{"formula": "rhombohedral TaV3O6 (tantalum vanadium oxide)", "sg": "#146", "case": "temperature: 300, grain: 50", "xc": "Boltzmann equation in r2SCAN+U", "remark": "without scattering by spins", "κl,avg (300 K, phonon BTE, r2SCAN+U) [W m⁻¹ K⁻¹]": 14.41, "r2SCAN+U BTE phonon thermal conductivity κph in the direction of poorest heat conduction at 300 K [W m⁻¹ K⁻¹]": 13.88, "ratio of maximum to minimum directional lattice thermal conductivity at 300 K from the Boltzmann transport equation with r2SCAN+U": 1.11, "orientationally averaged lattice contribution to the thermal conductivity for a crystallite size of 50 nm at 300 K (DFT+U, r2SCAN functional) [W m⁻¹ K⁻¹]": 5.2}
{"formula": "tetragonal Fe3O2F4", "sg": "#136", "case": "temperature: 300, grain: 50", "xc": "Boltzmann equation in r2SCAN+U", "remark": "without scattering by spins", "κl,avg (300 K, phonon BTE, r2SCAN+U) [W m⁻¹ K⁻¹]": 9.09, "r2SCAN+U BTE phonon thermal conductivity κph in the direction of poorest heat conduction at 300 K [W m⁻¹ K⁻¹]": 8.80, "ratio of maximum to minimum directional lattice thermal conductivity at 300 K from the Boltzmann transport equation with r2SCAN+U": 1.05, "orientationally averaged lattice contribution to the thermal conductivity for a crystallite size of 50 nm at 300 K (DFT+U, r2SCAN functional) [W m⁻¹ K⁻¹]": 5.8}
{"formula": "tetragonal PbV4O9 (lead vanadium oxide)", "sg": "#85", "case": "temperature: 300", "xc": "Boltzmann equation in r2SCAN+U", "remark": "without scattering by spins", "κl,avg (300 K, phonon BTE, r2SCAN+U) [W m⁻¹ K⁻¹]": 4.13, "lattice thermal conductivity along the least conductive direction at 300 K (r2SCAN+U) [W m⁻¹ K⁻¹]": 2.20, "κ_lat anisotropy (most conductive over least conductive direction) at T = 300 K calculated with r2SCAN+U": 2.3}
{"formula": "orthorhombic ordered Cd0.5Zn0.5NiPtO4", "sg": "#20", "case": "temperature: 300, grain: 50", "xc": "Boltzmann equation in r2SCAN+U", "remark": "without scattering by spins", "κl,avg (300 K, phonon BTE, r2SCAN+U) [W m⁻¹ K⁻¹]": 12.46, "r2SCAN+U BTE phonon thermal conductivity κph in the direction of poorest heat conduction at 300 K [W m⁻¹ K⁻¹]": 11.89, "ratio of maximum to minimum directional lattice thermal conductivity at 300 K from the Boltzmann transport equation with r2SCAN+U": 1.08, "orientationally averaged lattice contribution to the thermal conductivity for a crystallite size of 50 nm at 300 K (DFT+U, r2SCAN functional) [W m⁻¹ K⁻¹]": 3.9}
{"formula": "Mo2O3", "sg": "R-3c", "case": "temperature: 300", "xc": "Boltzmann equation in r2SCAN+U", "remark": "without scattering by spins", "κl,avg (300 K, phonon BTE, r2SCAN+U) [W m⁻¹ K⁻¹]": 29.98, "lattice thermal conductivity along the least conductive direction at 300 K (r2SCAN+U) [W m⁻¹ K⁻¹]": 24.4, "ratio of maximum to minimum directional lattice thermal conductivity at 300 K from the Boltzmann transport equation with r2SCAN+U": 1.68}
{"formula": "cubic Mg3NiO4 (magnesium nickel oxide)", "sg": "#221", "case": "temperature: 300, grain: 20", "xc": "Boltzmann equation in r2SCAN+U", "remark": "without scattering by spins", "κl,avg (300 K, phonon BTE, r2SCAN+U) [W m⁻¹ K⁻¹]": 38.87, "r2SCAN+U BTE phonon thermal conductivity κph in the direction of poorest heat conduction at 300 K [W m⁻¹ K⁻¹]": 38.87, "ratio of maximum to minimum directional lattice thermal conductivity at 300 K from the Boltzmann transport equation with r2SCAN+U": 1.00, "orientationally averaged lattice contribution to the thermal conductivity for a crystallite size of 20 nm at 300 K (DFT+U, r2SCAN functional) [W m⁻¹ K⁻¹]": 10.0}
{"formula": "cubic Cu3MoO6 (copper molybdenum oxide)", "sg": "#205", "case": "temperature: 300", "xc": "Boltzmann equation in r2SCAN+U", "remark": "without scattering by spins", "κl,avg (300 K, phonon BTE, r2SCAN+U) [W m⁻¹ K⁻¹]": 1.63, "r2SCAN+U BTE phonon thermal conductivity κph in the direction of poorest heat conduction at 300 K [W m⁻¹ K⁻¹]": 1.63, "ratio of maximum to minimum directional lattice thermal conductivity at 300 K from the Boltzmann transport equation with r2SCAN+U": 1.00}
{"formula": "PbCu2O2", "sg": "C2/c", "case": "temperature: 300", "xc": "Boltzmann equation in r2SCAN+U", "κl,avg (300 K, phonon BTE, r2SCAN+U) [W m⁻¹ K⁻¹]": 2.51, "r2SCAN+U BTE phonon thermal conductivity κph in the direction of poorest heat conduction at 300 K [W m⁻¹ K⁻¹]": 2.29, "ratio of maximum to minimum directional lattice thermal conductivity at 300 K from the Boltzmann transport equation with r2SCAN+U": 1.26, "average frequency-normalised phonon broadening at 300 K from r2SCAN+U Boltzmann transport calculations [%]": 2.46, "proportion of κ_lat due to intermode phonon tunnelling at 300 K (Boltzmann transport, r²SCAN+U) [%]": 6.57}
{"formula": "rhombohedral Ba6Ni5O15 (barium nickel oxide)", "sg": "#155", "case": "temperature: 300", "xc": "Boltzmann equation in r2SCAN+U", "remark": "without scattering by spins", "κl,avg (300 K, phonon BTE, r2SCAN+U) [W m⁻¹ K⁻¹]": 2.13, "r2SCAN+U BTE phonon thermal conductivity κph in the direction of poorest heat conduction at 300 K [W m⁻¹ K⁻¹]": 1.92, "ratio of maximum to minimum directional lattice thermal conductivity at 300 K from the Boltzmann transport equation with r2SCAN+U": 1.33}
{"formula": "orthorhombic MoF4 (molybdenum fluoride)", "sg": "#43", "case": "temperature: 300", "xc": "Boltzmann equation in r2SCAN+U", "remark": "without scattering by spins", "κl,avg (300 K, phonon BTE, r2SCAN+U) [W m⁻¹ K⁻¹]": 2.27, "lattice thermal conductivity along the least conductive direction at 300 K (r2SCAN+U) [W m⁻¹ K⁻¹]": 1.47, "κ_lat anisotropy (most conductive over least conductive direction) at T = 300 K calculated with r2SCAN+U": 2}
{"formula": "delafossite CuScO2", "sg": "#166", "case": "temperature: 300, grain: 20", "xc": "Boltzmann equation in r2SCAN+U", "κl,avg (300 K, phonon BTE, r2SCAN+U) [W m⁻¹ K⁻¹]": 23.82, "r2SCAN+U BTE phonon thermal conductivity κph in the direction of poorest heat conduction at 300 K [W m⁻¹ K⁻¹]": 19.96, "average frequency-normalised phonon broadening at 300 K from r2SCAN+U Boltzmann transport calculations [%]": 1.66, "proportion of κ_lat due to intermode phonon tunnelling at 300 K (Boltzmann transport, r²SCAN+U) [%]": 0.64, "orientationally averaged lattice contribution to the thermal conductivity for a crystallite size of 20 nm at 300 K (DFT+U, r2SCAN functional) [W m⁻¹ K⁻¹]": 8.0}
{"formula": "VF2", "sg": "Pnma", "case": "temperature: 300", "xc": "Boltzmann equation in r2SCAN+U", "remark": "without scattering by spins", "κl,avg (300 K, phonon BTE, r2SCAN+U) [W m⁻¹ K⁻¹]": 8.37, "lattice thermal conductivity along the least conductive direction at 300 K (r2SCAN+U) [W m⁻¹ K⁻¹]": 3.84, "κ_lat anisotropy (most conductive over least conductive direction) at T = 300 K calculated with r2SCAN+U": 4}